| compound | symmetry | system | theory | remark | result |
|---|---|---|---|---|---|
| tetragonal AgPt9Ta2 | P4/mmm | V_{Ta}^×, 24-site supercell, all Δμ = 0 relative to the elemental phases | SCAN+rVV10 | doubtful: it includes the strain energy of another functional's geometry | E_form 4.32 eV |
| monoclinic AlCo2NiPt2(010) surface | C2/m | 5.5 Å thick | vdW-DF-cx | - | work function 4.87 eV |
| trigonal CuRh2 | P-3m1 | Zn_{Cu}, 1 of 9 replaced | HSEsol | - | electronic density of states near the Fermi level (within about 0.4 eV) 0.755 states/eV per atom |
| MgPb2SSe2 | P3m1 | (11-20) surface, 4.1 Å film | sX-LDA | - | calculated smallest direct gap 2.737 eV |
| monoclinic Pb3SSeTe(100) surface | C2/m | 6.5 Å thick | HSE06 hybrid DFT | - | calculated smallest direct gap 0.817 eV |
| tetragonal AuCrPd2 | P4/mmm | Au_{Pd}^×, 32-site supercell, all Δμ = 0 relative to the elemental phases | PET-OMat-S (machine-learned potential) | - | E_form 0.15 eV |
| Ba2Ag3In6 | P-62m | (10-10) surface, 7.4 Å film | HISS | - | calculated bandgap energy 0.00 eV |
| Ca2B2SiO7 | P-421m | (100) surface, 3.5 Å film | GW (G₀W₀@r²SCAN) | doubtful | calculated smallest direct gap 7.426 eV |
| monoclinic ordered GeS0.25Se0.75 | Pm | Se_{i}^×, 32-site supercell, all Δμ = 0 relative to the elemental phases | HSE06 hybrid DFT | doubtful: it includes the strain energy of another functional's geometry | E_form 1.49 eV |
| orthorhombic MnNi5 | Cmmm | - | MACE-MPA-0 (machine-learned potential) | - | softest optical mode frequency at q = 0 (negative if unstable) 159.3 cm⁻¹ |
| triclinic F5OTiTl3 | P1 | Sb_{Ti}, 1 of 4 replaced | r2SCAN meta-GGA | - | total spin magnetic moment of the cell 1 Bohr magnetons; maximum spin magnetic moment on a single atom 0.169 Bohr magnetons |
| 1T-SiTe2 | P-3m1 | - | HSE06 hybrid DFT | - | electronic density of states near the Fermi level (within about 0.4 eV) 0.303 states/eV per atom |